Computed values

formula  symmetry  system  method  defect formation energy [eV]
rhombohedral LaY4Se5  #166  neutral H interstitial, 30 atoms per supercell, pure elements as reference  MACE-MPA-0 (machine-learned potential)  -0.25
monoclinic Ti10PdSb5  #5  neutral Ti on the Sb site (next to 10 Ti), 32 atoms per supercell, pure elements as reference  r2SCAN+D3(BJ)-ATM  2.29
orthorhombic TaNbRu4Rh2  #25  neutral Ru vacancy (site 1 of 4), 32 atoms per supercell, pure elements as reference  PBEsol  2.74
Zr4AuGa  P4/mcc  neutral Zr vacancy, 24-atom cell, from the pure elements  r2SCAN  2.98